compound; space group; case; functional; remark; result
GaP; I4mm; -; HSE06; -; "average DOS within approximately ±0.2 eV of the Fermi level 0.290 states/eV per atom; average vF 9.663 10⁵ m/s"
Mg₂Co₃Ga; R-3m; ε_biax = +2% in the (0001) plane; AM05; -; "average DOS within approximately ±0.2 eV of the Fermi level 1.011 states/eV per atom; degree of spin polarisation around EF -58.89 %; highest spin moment of any atom 1.316 μ_B"
In₄N₃P; P3m1; -; HSE06; -; average DOS within approximately ±0.2 eV of the Fermi level 0.065 states/eV per atom
MoAg; P2₁/m; -; MS-PBEl; -; average DOS within approximately ±0.2 eV of the Fermi level 0.510 states/eV per atom
LaAg₂Pt₃; Cmmm; -; HSE06; -; average DOS within approximately ±0.2 eV of the Fermi level 0.299 states/eV per atom
Ta₂CN; P3m1; -3% (0001) biaxial strain, out-of-plane dimension fixed; LDA; -; "average DOS within approximately ±0.2 eV of the Fermi level 0.550 states/eV per atom; average vF 3.841 10⁵ m/s"
Ta₂NiAl₃; R-3m; -; HSE06; -; "average DOS within approximately ±0.2 eV of the Fermi level 0.341 states/eV per atom; G_Hill 131.8 GPa; modulus of elasticity (Hill average) 318.5 GPa; elastic constant C11 345.5 GPa; elastic constant C12 82.41 GPa; elastic constant C13 100.2 GPa"
Sc₂Ag₃; I4/mmm; -; r²SCAN; -; average DOS within approximately ±0.2 eV of the Fermi level 0.620 states/eV per atom
NbW; Fd-3m; -3% axial strain in the [001] direction; WC; -; "average DOS within approximately ±0.2 eV of the Fermi level 0.634 states/eV per atom; average vF 7.462 10⁵ m/s"
BaCuSn₃; I4mm; -; optPBE-vdW; -; average DOS within approximately ±0.2 eV of the Fermi level 0.304 states/eV per atom
Zr₆CuAg; Pm-3; -; HSE06; -; average DOS within approximately ±0.2 eV of the Fermi level 0.857 states/eV per atom
ZrPdAuZn; F-43m; -; AM05; -; "average DOS within approximately ±0.2 eV of the Fermi level 0.611 states/eV per atom; average vF 5.034 10⁵ m/s"
FeNbF₆; Fm-3m; ε_biax = +1% in the (001) plane; LDA; -; "average DOS within approximately ±0.2 eV of the Fermi level 0.564 states/eV per atom; degree of spin polarisation around EF -99.99 %; highest spin moment of any atom 3.533 μ_B; total energy per atom referenced to zero strain 2.484 meV/atom; average of the two in-plane principal stresses (tension taken as positive) 2.571 GPa"
Ba₂SrSc; F-43m; -; HISS+SOC; -; "average DOS within approximately ±0.2 eV of the Fermi level 1.282 states/eV per atom; average vF 2.187 10⁵ m/s"
CrC₂; P6/mmm; -; r²SCAN+SOC; not the ground state; "average DOS within approximately ±0.2 eV of the Fermi level 0.353 states/eV per atom; highest spin moment of any atom 2.463 μ_B; max. abs. orbital moment on a single atom 0.006 μ_B"
TaNbFe; Imma; -; LDA; -; average DOS within approximately ±0.2 eV of the Fermi level 1.104 states/eV per atom